Q: What does r2SCAN meta-GGA give for NbSn$_6$OF$_{15}$ in Cc?
A: The mean Bader effective charge Q$_B$ of Sn is 1.62 e, the mean Bader effective charge Q$_B$ of Nb is 3.02 e, the mean Bader effective charge Q$_B$ of O is -1.11 e and the mean Bader effective charge Q$_B$ of F is -0.78 e.

Task: estimate the r2SCAN meta-GGA result for ordered Mg$_4$In$_{2.5}$Ga$_{0.5}$ in I$\bar{4}$.
Answer: mean Bader effective charge Q$_B$ of Mg 1.39 e, mean Bader effective charge Q$_B$ of In -1.86 e and mean Bader effective charge Q$_B$ of Ga -1.79 e

Q: What does r²SCAN+rVV10 give for C$_{14}$H$_{14}$B$_2$N$_2$NiO$_8$S$_4$ in P$\bar{1}$?
A: The mean Bader effective charge Q$_B$ of S is -0.14 e.

Q: What does r2SCAN meta-GGA give for Sc3Al4 in Immm?
A: The mean Bader effective charge Q$_B$ of Sc is 1.28 e and the mean Bader effective charge Q$_B$ of Al is -0.96 e.

Task: estimate the r²SCAN+rVV10 result for Cs3AsO3 in P213.
Answer: mean Bader effective charge Q$_B$ of Cs 0.82 e, mean Bader effective charge Q$_B$ of As 1.55 e and mean Bader effective charge Q$_B$ of O -1.34 e

Q: What does r2SCAN meta-GGA give for Cu$_4$Sc$_2$YGe$_4$ in Immm?
A: The mean Bader effective charge Q$_B$ of Y is 1.66 e, the mean Bader effective charge Q$_B$ of Sc is 1.57 e, the mean Bader effective charge Q$_B$ of Cu is -0.25 e and the mean Bader effective charge Q$_B$ of Ge is -0.95 e.

Task: estimate the r2SCAN meta-GGA result for rhombohedral KIO$_3$.
Answer: mean Bader effective charge Q$_B$ of K 0.89 e, mean Bader effective charge Q$_B$ of I 2.68 e and mean Bader effective charge Q$_B$ of O -1.19 e

Q: What does r2SCAN meta-GGA give for Cu$_3$TlS$_2$ in C2/m?
A: The mean Bader effective charge Q$_B$ of Tl is 0.61 e, the mean Bader effective charge Q$_B$ of Cu is 0.40 e and the mean Bader effective charge Q$_B$ of S is -0.90 e.

Task: estimate the r2SCAN meta-GGA result for SnAg$_2$GeS$_4$ in Pmn2$_1$.
Answer: mean Bader effective charge Q$_B$ of Ag 0.45 e, mean Bader effective charge Q$_B$ of Sn 1.11 e, mean Bader effective charge Q$_B$ of Ge 1.40 e and mean Bader effective charge Q$_B$ of S -0.85 e

Q: What does r2SCAN meta-GGA give for Sn$_6$Rh$_4$Y in I$\bar{4}$2m?
A: The mean Bader effective charge Q$_B$ of Y is 1.75 e, the mean Bader effective charge Q$_B$ of Rh is -0.95 e and the mean Bader effective charge Q$_B$ of Sn is 0.34 e.

Q: What does r2SCAN meta-GGA give for Ta2FeRh in P4/mmm?
A: The mean Bader effective charge Q$_B$ of Ta is 0.94 e, the mean Bader effective charge Q$_B$ of Fe is -0.70 e and the mean Bader effective charge Q$_B$ of Rh is -1.18 e.

Task: estimate the r2SCAN meta-GGA result for TiAs2 in I4/mcm.
Answer: mean Bader effective charge Q$_B$ of Ti 1.47 e and mean Bader effective charge Q$_B$ of As -0.74 e

Q: What does r2SCAN meta-GGA give for BeLuRbF$_6$ in P2$_1$/m?
A: The mean Bader effective charge Q$_B$ of Rb is 0.92 e, the mean Bader effective charge Q$_B$ of Lu is 2.39 e, the mean Bader effective charge Q$_B$ of Be is 1.78 e and the mean Bader effective charge Q$_B$ of F is -0.85 e.

Q: What does r²SCAN+rVV10 give for SnTl$_2$S$_3$ in C2/m?
A: The mean Bader effective charge Q$_B$ of Tl is 0.62 e, the mean Bader effective charge Q$_B$ of Sn is 1.55 e and the mean Bader effective charge Q$_B$ of S is -0.93 e.

Q: What does r²SCAN+rVV10 give for C$_8$H$_6$N$_4$ in P$\bar{1}$?
A: The mean Bader effective charge Q$_B$ of C is 0.27 e, the mean Bader effective charge Q$_B$ of H is 0.11 e and the mean Bader effective charge Q$_B$ of N is -0.71 e.

Q: What does r²SCAN+rVV10 give for SbI$_3$Br$_2$Cl$_6$ in P$\bar{1}$?
A: The mean Bader effective charge Q$_B$ of Sb is 2.34 e, the mean Bader effective charge Q$_B$ of I is 0.35 e, the mean Bader effective charge Q$_B$ of Br is -0.19 e and the mean Bader effective charge Q$_B$ of Cl is -0.51 e.

Q: What does r2SCAN meta-GGA give for BiRe3O12 in R3c?
A: The mean Bader effective charge Q$_B$ of Bi is 2.21 e, the mean Bader effective charge Q$_B$ of Re is 2.94 e and the mean Bader effective charge Q$_B$ of O is -0.92 e.

Q: What does r2SCAN meta-GGA give for Ni$_3$Ti$_4$Sc$_2$N$_3$ in C2/c?
A: The mean Bader effective charge Q$_B$ of Sc is 1.62 e, the mean Bader effective charge Q$_B$ of Ti is 1.50 e, the mean Bader effective charge Q$_B$ of Ni is -1.24 e and the mean Bader effective charge Q$_B$ of N is -1.84 e.

Q: What does r2SCAN meta-GGA give for LaRuO4F in C2/m?
A: The mean Bader effective charge Q$_B$ of La is 2.32 e, the mean Bader effective charge Q$_B$ of Ru is 2.16 e, the mean Bader effective charge Q$_B$ of O is -0.93 e and the mean Bader effective charge Q$_B$ of F is -0.78 e.

Task: estimate the r2SCAN meta-GGA result for MgCu$_6$S$_6$ in R$\bar{3}$m.
Answer: mean Bader effective charge Q$_B$ of Cu 0.56 e, mean Bader effective charge Q$_B$ of Mg 1.71 e and mean Bader effective charge Q$_B$ of S -0.85 e

Q: What does r2SCAN meta-GGA give for Pt$_2$NiCo in Pmmm?
A: The mean Bader effective charge Q$_B$ of Co is 0.62 e, the mean Bader effective charge Q$_B$ of Ni is 0.39 e and the mean Bader effective charge Q$_B$ of Pt is -0.50 e.

Task: estimate the r²SCAN+rVV10 result for ordered Hg$_{0.5}$Cd$_{0.5}$Se in Pmn2$_1$.
Answer: mean Bader effective charge Q$_B$ of Hg 0.44 e, mean Bader effective charge Q$_B$ of Cd 0.81 e and mean Bader effective charge Q$_B$ of Se -0.62 e

Q: What does r2SCAN meta-GGA give for CrNa$_2$O$_4$ in Cmcm?
A: The mean Bader effective charge Q$_B$ of Na is 0.90 e, the mean Bader effective charge Q$_B$ of Cr is 2.18 e and the mean Bader effective charge Q$_B$ of O is -0.99 e.

Q: What does r2SCAN meta-GGA give for MgCr4S8 in F-43m?
A: The mean Bader effective charge Q$_B$ of Mg is 1.67 e, the mean Bader effective charge Q$_B$ of Cr is 1.41 e and the mean Bader effective charge Q$_B$ of S is -0.91 e.

Q: What does r2SCAN meta-GGA give for Nb$_4$SiSe$_8$ in R3m?
A: The mean Bader effective charge Q$_B$ of Nb is 1.34 e, the mean Bader effective charge Q$_B$ of Si is 1.88 e and the mean Bader effective charge Q$_B$ of Se is -0.91 e.

Task: estimate the r²SCAN+rVV10 result for Ag$_3$GeTe$_4$ in I$\bar{4}$2m.
Answer: mean Bader effective charge Q$_B$ of Ag 0.12 e, mean Bader effective charge Q$_B$ of Ge 0.44 e and mean Bader effective charge Q$_B$ of Te -0.20 e

Q: What does r2SCAN meta-GGA give for Ni$_{20}$Ta$_3$B$_6$ in Fm$\bar{3}$m?
A: The mean Bader effective charge Q$_B$ of Ta is 1.48 e, the mean Bader effective charge Q$_B$ of Ni is -0.13 e and the mean Bader effective charge Q$_B$ of B is -0.31 e.

Q: What does r2SCAN meta-GGA give for Sn$_4$ZnPd$_3$La$_2$ in P$\bar{4}$m2?
A: The mean Bader effective charge Q$_B$ of La is 1.57 e, the mean Bader effective charge Q$_B$ of Pd is -0.99 e, the mean Bader effective charge Q$_B$ of Zn is -0.07 e and the mean Bader effective charge Q$_B$ of Sn is -0.03 e.

Q: What does r2SCAN meta-GGA give for Al$_3$PtCa$_2$ in R$\bar{3}$m?
A: The mean Bader effective charge Q$_B$ of Ca is 1.30 e, the mean Bader effective charge Q$_B$ of Pt is -2.76 e and the mean Bader effective charge Q$_B$ of Al is 0.05 e.

Q: What does r2SCAN meta-GGA give for InAu$_{12}$Cu$_3$ in P4/mmm?
A: The mean Bader effective charge Q$_B$ of Cu is 0.42 e, the mean Bader effective charge Q$_B$ of Au is -0.18 e and the mean Bader effective charge Q$_B$ of In is 0.93 e.

Task: estimate the r2SCAN meta-GGA result for AlGaPd$_4$La$_2$ in P$\bar{3}$m1.
Answer: mean Bader effective charge Q$_B$ of La 1.55 e, mean Bader effective charge Q$_B$ of Pd -1.16 e, mean Bader effective charge Q$_B$ of Ga 0.18 e and mean Bader effective charge Q$_B$ of Al 1.34 e

Q: What does r²SCAN+rVV10 give for TlPO$_2$F$_2$ in Cmcm?
A: The mean Bader effective charge Q$_B$ of Tl is 0.89 e, the mean Bader effective charge Q$_B$ of P is 3.87 e, the mean Bader effective charge Q$_B$ of O is -1.53 e and the mean Bader effective charge Q$_B$ of F is -0.85 e.